Calculated properties

dried amorphous SiO2 surface exposing strained Si sites (free OH density 1.4 nm⁻²), reaction [C2H6N]* + MoO2Cl2 → Cl* + [C2H6N]MoO2Cl at a full inhibitor layer of (dimethylamino)trimethylsilane (bound by SiMe3(NMe2) → SiC3H9* + C2H6N*; 0.7 per nm²), cell footprint 1.45 nm² | HSE06-D3(BJ)//r2SCAN+rVV10 (remark: not checked against measurements; one patch of a glass that a learned potential made; the slab has a lower form) | apparent activation energy relative to the separated reactants 1.08 eV | activation barrier from the adsorbed state 2.10 eV | energy of the adsorbed products relative to the separated reactants -0.87 eV | energy of the separated products relative to the separated reactants 0.04 eV
amorphous Si3N4 with 4.3 NH2 and 4.3 NH per nm², reaction [C5H9O2]* + Ru(tmm)(CO)3 → [C5H9O2]Ru(tmm)(CO)2* + CO (Ru(tmm)(CO)3 = tricarbonyl(trimethylenemethane)ruthenium) at a full inhibitor layer of pivalic acid (bound by tBuCOOH + NH2* → C5H9O2* + NH3; 3.4 per nm²), less one molecule per cell,, 1.16 nm² cell | ωB97M-V//r2SCAN+rVV10 (remark: not checked against measurements; its edge-sharing tetrahedra may be unusually reactive; one patch of a glass that a learned potential made; the slab has a lower form) | apparent activation energy relative to the separated reactants 0.90 eV | activation barrier from the adsorbed state 1.72 eV | energy of the adsorbed products relative to the separated reactants 0.60 eV | energy of the separated products relative to the separated reactants 0.62 eV
clean ruthenium (0001) surface, reaction Hf(NO3)4 → HfN4O12* (with its ring open) at a full inhibitor layer of acetylacetone (enol) (bound by Hacac → C5H7O2* + ½ H2; 2.5 per nm²), less one molecule per cell,, cell footprint 1.57 nm² | rev-vdW-DF2//r2SCAN+rVV10 (remark: not checked against measurements; other bonds change too) | apparent activation energy relative to the separated reactants -4.20 eV | energy of the adsorbed products relative to the separated reactants -5.44 eV
bare W(110), reaction Ru(EtCp)2 → C14H17Ru* + H* (by C-H scission; Ru(EtCp)2 = bis(ethylcyclopentadienyl)ruthenium) at a full inhibitor layer of butanal (bound by butanal → C4H7O* + ½ H2; 4.0 per nm²), less one molecule per cell,, 1.48 nm² cell | r2SCAN+rVV10 (remark: not checked against measurements) | apparent activation energy relative to the separated reactants -0.31 eV | activation barrier from the adsorbed state 0.67 eV | inhibitor-induced shift in transition-state energy (inhibited minus uninhibited surface, each at its best site) 3.71 eV | energy of the adsorbed products relative to the separated reactants -1.15 eV